surface reaction HCN_ads → CH_ads + N_ads on single-crystal Ru(10$\bar{1}$5)
functional: harmonic transition-state theory on optB88-vdW//rev-vdW-DF2
remark: the same calculation in rev-vdW-DF2 missed its lab check on barriers
log10 of the forward rate coefficient in s⁻¹ at 200 °C: 4.1
log10 of the forward rate coefficient in s⁻¹ at 300 °C: 5.7
log10 of the forward rate coefficient in s⁻¹ at 400 °C: 6.8
log10 k$_b$ (s⁻¹ per site, unit coverages) at 300 °C: 1.8
log10 of the probability of reaction per surface impingement from the gas at 300 °C: 0.0

Cu(111)-mediated cleavage BHOCH(CH$_2$N(CH$_3$)$_2$)(CH$_3$)_ads → dmap_ads + BH_ads, dmap: 1-dimethylamino-2-propoxide
functional: harmonic transition-state theory on optB88-vdW//rev-vdW-DF2
remark: the same calculation in rev-vdW-DF2 missed its lab check on barriers
log10 of the forward rate coefficient in s⁻¹ at 200 °C: -2.8
log10 of the forward rate coefficient in s⁻¹ at 300 °C: -0.1
log10 of the forward rate coefficient in s⁻¹ at 400 °C: 1.9
log10 k$_b$ (s⁻¹ per site, unit coverages) at 300 °C: 9.1

formation of RhCl* and CO* from RhCl(CO)* on the (111) facet of Rh already carrying 6.0 CO* per nm², slab area 1.01 × 10⁻¹⁴ cm² per cell
functional: harmonic transition-state theory on optB88-vdW//rev-vdW-DF2
remark: the same calculation in rev-vdW-DF2 missed its lab check on clean surfaces' barriers; only an estimate, as no saddle converged; may be too fast, as any rise to the separated fragments isn't counted
log10 of the forward rate coefficient in s⁻¹ at 200 °C: 4.4
log10 of the forward rate coefficient in s⁻¹ at 300 °C: 5.9
log10 of the forward rate coefficient in s⁻¹ at 400 °C: 7.0

surface dissociation step CH$_2$CHCH$_2$* + * → CH$_2$CHCH* + H* on Al/Co-terminated CoAl(110)
functional: harmonic transition-state theory on rev-vdW-DF2
remark: this method missed its lab check on barriers
log10 of the forward rate coefficient in s⁻¹ at 200 °C: 8.2
log10 of the forward rate coefficient in s⁻¹ at 300 °C: 9.0
log10 of the forward rate coefficient in s⁻¹ at 400 °C: 9.6
log10 k$_b$ (s⁻¹ per site, unit coverages) at 300 °C: 7.1

the reaction Cu(dmap)2* → Cu(CH3N(CH3)CH2CH(CH2)O)(dmap)* + H* on Al-terminated θ-CuAl2(001) precovered with 1.1 dmap per nm², 1.83 nm² cell, dmap: 1-dimethylamino-2-propoxide
functional: harmonic transition-state theory on optB88-vdW//rev-vdW-DF2
remark: the same calculation in rev-vdW-DF2 missed its lab check on clean surfaces' barriers; the surface itself rearranges; may be too fast, as any rise to the separated fragments isn't counted
log10 of the forward rate coefficient in s⁻¹ at 200 °C: -4.4
log10 of the forward rate coefficient in s⁻¹ at 300 °C: -1.4
log10 of the forward rate coefficient in s⁻¹ at 400 °C: 0.8
log10(reaction probability per collision from the gas) at 300 °C, site blocking by the layer ignored: 0.0

the reaction Si2H6* → SiH3SiH2* + H* on Mo(110) precovered with 8.0 O per nm², 1.12 nm² cell
functional: harmonic transition-state theory on RPBE//rev-vdW-DF2
remark: the layer rearranges into a higher form than its reference, and a lower one may exist; an adsorbate has partly split; an adsorbed state may be short-lived; it may split as it lands
log10 of the forward rate coefficient in s⁻¹ at 200 °C: 12.6
log10 of the forward rate coefficient in s⁻¹ at 300 °C: 12.6
log10 of the forward rate coefficient in s⁻¹ at 400 °C: 12.7

reaction CHCC* → CH* + C2* on Mo/Si-terminated tetragonal MoSi2(110)
functional: harmonic transition-state theory on optB88-vdW//rev-vdW-DF2
remark: the same calculation in rev-vdW-DF2 missed its lab check on barriers; the saddle has no imaginary mode on a rigid slab; a much lower path may exist
log10 of the forward rate coefficient in s⁻¹ at 200 °C: -2.1
log10 of the forward rate coefficient in s⁻¹ at 300 °C: 0.5
log10 of the forward rate coefficient in s⁻¹ at 400 °C: 2.2
log10 k$_b$ (s⁻¹ per site, unit coverages) at 300 °C: -6.7

the reaction AlH(CH3)Cl* → AlHCl* + CH3* on Al-terminated γ-TiAl(110)
functional: harmonic transition-state theory on optB88-vdW//rev-vdW-DF2
remark: the same calculation in rev-vdW-DF2 missed its lab check on barriers
log10 of the forward rate coefficient in s⁻¹ at 200 °C: 7.4
log10 of the forward rate coefficient in s⁻¹ at 300 °C: 8.3
log10 of the forward rate coefficient in s⁻¹ at 400 °C: 9.0
log10 k$_b$ (s⁻¹ per site, unit coverages) at 300 °C: 11.0
log10 of the probability of reaction per surface impingement from the gas at 300 °C: 0.0

reaction AlH(CH$_3$)$_2$F* + IrF$_5$* → Al(CH$_3$)$_2$F* + IrHF$_5$* on the Al/Ir-terminated IrAl(110) surface
functional: harmonic transition-state theory on optB88-vdW//rev-vdW-DF2
remark: the same calculation in rev-vdW-DF2 missed its lab check on barriers; a bond is so stretched that an adsorbate may be little more than its pieces; only an estimate, as no saddle converged
log10 of the forward rate coefficient in s⁻¹ per surface site at 200 °C, for unit coverages of the reactants: 3.4
log10 of the forward rate coefficient in s⁻¹ per surface site at 300 °C, for unit coverages of the reactants: 5.1
log10 of the forward rate coefficient in s⁻¹ per surface site at 400 °C, for unit coverages of the reactants: 6.3

N2H4* dissociation to NH2NH* + H* at the (211) surface of iridium
functional: harmonic transition-state theory on RPBE//rev-vdW-DF2
log10 of the forward rate coefficient in s⁻¹ at 200 °C: 6.7
log10 of the forward rate coefficient in s⁻¹ at 300 °C: 7.8
log10 of the forward rate coefficient in s⁻¹ at 400 °C: 8.6
log10 k$_b$ (s⁻¹ per site, unit coverages) at 300 °C: 3.9
log10 of the probability of reaction per surface impingement from the gas at 300 °C: -0.1

the reaction TiNI3* + H* → TiNI2* + HI* on N/Ti-terminated TiN(100)
functional: harmonic transition-state theory on r2SCAN+rVV10//rev-vdW-DF2
remark: the same calculation in rev-vdW-DF2 missed its lab check on barriers
log10 of the forward rate coefficient in s⁻¹ per surface site at 200 °C, for unit coverages of the reactants: -5.0
log10 of the forward rate coefficient in s⁻¹ per surface site at 300 °C, for unit coverages of the reactants: -1.8
log10 of the forward rate coefficient in s⁻¹ per surface site at 400 °C, for unit coverages of the reactants: 0.5
log10 k$_b$ (s⁻¹ per site, unit coverages) at 300 °C: 12.0

CHCHC(CHC)CHC + O → CCHC(CHC)CHC + OH reaction with all species adsorbed on Ni(111)
functional: harmonic transition-state theory on rev-vdW-DF2
remark: this method missed its lab check on barriers
log10 of the forward rate coefficient in s⁻¹ per surface site at 200 °C, for unit coverages of the reactants: 0.4
log10 of the forward rate coefficient in s⁻¹ per surface site at 300 °C, for unit coverages of the reactants: 2.7
log10 of the forward rate coefficient in s⁻¹ per surface site at 400 °C, for unit coverages of the reactants: 4.3
log10 k$_b$ (s⁻¹ per site, unit coverages) at 300 °C: 4.3

the reaction TiCl4* → TiCl3* + Cl* on Si-terminated C54-TiSi2(111) precovered with 8.8 Si per nm², 1.36 nm² cell
functional: harmonic transition-state theory on rev-vdW-DF2
remark: this method missed its lab check on clean surfaces' barriers; may be too fast, as any rise to the separated fragments isn't counted
log10 of the forward rate coefficient in s⁻¹ at 200 °C: 8.8
log10 of the forward rate coefficient in s⁻¹ at 300 °C: 9.4
log10 of the forward rate coefficient in s⁻¹ at 400 °C: 9.8
log10 of the probability of reaction per surface impingement from the gas at 300 °C: -2.2

the reaction AlH(Me-amd)* → Al(Me-amd)* + H* on Al-terminated RuAl(100), Me-amd: N,N'-dimethylacetamidinate
functional: harmonic transition-state theory on rev-vdW-DF2
remark: this method missed its lab check on barriers
log10 of the forward rate coefficient in s⁻¹ at 200 °C: 3.9
log10 of the forward rate coefficient in s⁻¹ at 300 °C: 5.6
log10 of the forward rate coefficient in s⁻¹ at 400 °C: 6.7
log10 k$_b$ (s⁻¹ per site, unit coverages) at 300 °C: 9.6

dissociation of adsorbed SiHI$_2$ into SiHI* and I* on Si-terminated Mo$_3$Si(110)
functional: harmonic transition-state theory on rev-vdW-DF2
remark: this method missed its lab check on barriers
log10 of the forward rate coefficient in s⁻¹ at 200 °C: 10.7
log10 of the forward rate coefficient in s⁻¹ at 300 °C: 11.1
log10 of the forward rate coefficient in s⁻¹ at 400 °C: 11.3
log10 k$_b$ (s⁻¹ per site, unit coverages) at 300 °C: 10.5

reaction cyclo[C(CH2CH3)(Si)CHCHCHCH]* → (EtCp)* + Si* on Ni/Si-terminated NiSi(111)
functional: harmonic transition-state theory on RPBE//rev-vdW-DF2
log10 of the forward rate coefficient in s⁻¹ at 200 °C: 12.6
log10 of the forward rate coefficient in s⁻¹ at 300 °C: 12.8
log10 of the forward rate coefficient in s⁻¹ at 400 °C: 13.0
log10 k$_b$ (s⁻¹ per site, unit coverages) at 300 °C: 6.3